Computed values

Task: estimate the r2SCAN result for the (11-20) surface of Li6Mn2ON2S (R3m).
Answer: surface energy 0.6 J m⁻²

Q: What does r2SCAN give for Hf2TaC (P-1)?
A: The heat of formation is -0.5 eV per atom.

Task: estimate the r2SCAN+rVV10 result for BiScSe3 (bismuth scandium selenide) (#160).
Answer: heat of formation -1.2 eV per atom

Q: What does r2SCAN give for the (010) surface of TiV2N3 (Immm)?
A: The surface energy is 2.1 J m⁻².

Task: estimate the r2SCAN result for InTa2N2 (indium tantalum nitride) (#164) (remark: the magnetic order is undecided).
Answer: net magnetic moment μ 0.1 Bohr magnetons per atom

Q: What does r2SCAN+rVV10 give for the (010) surface of CoBi3 (P21/c)?
A: The WF is 4.0 eV.

Task: estimate the r2SCAN+DMFT at 600 K with a fixed double counting result for the Li-Co-Ni-Ga compound Li3Co4Ni3Ga8 (#65) (double counting: fixed, bands: r2scan, kelvin: 600).
Answer: minimum of the magnetic-ion character at the VBM and at the CBM (DMFT, 0 if gapless or if the gap is set by a wide band) 0.00 %

Task: estimate the r2SCAN+rVV10 result for Co3TiS5 (P-3m1) (remark: the magnetic order is undecided).
Answer: maximum local magnetic moment 1.96 μ_B, magnetization 0.01 T and magnitude of the spin polarization at the Fermi level 10 %

Q: What does r2SCAN give for CoRu34O2 (P-3m1)?
A: The ρ_calc is 12.09 g/cm³, the formation energy ΔE_cp relative to the most competing phases is 17 meV/atom, the cohesive energy E_c is 6.17 eV per atom and the total density of states (TDOS) at E_F is 0.72 per eV per atom.

Task: estimate the r2SCAN+rVV10 result for Cu2Mn3Te4 (copper manganese telluride) (#121).
Answer: shear modulus 20 GPa and modulus of elasticity 53 GPa

Q: What does r2SCAN give for a (010)-oriented surface of CaCeBiAuO6 (#6)?
A: The surface energy is 1.1 J m⁻².

Task: estimate the HSE06 result for Lu2B4O9 (#5).
Answer: calculated lowest direct bandgap 6.52 eV